{"formula": "SnPbTe₂", "sg": "P4/mmm", "xc": "optB88-vdW", "PbTe–SnTe mixing energy (Fm3̄m endmembers as reference) [meV atom⁻¹]": 2.973}
{"formula": "Sn3PbTe4", "sg": "Pm-3m", "xc": "r2SCAN", "PbTe–SnTe mixing energy (Fm3̄m endmembers as reference) [meV atom⁻¹]": 5.632}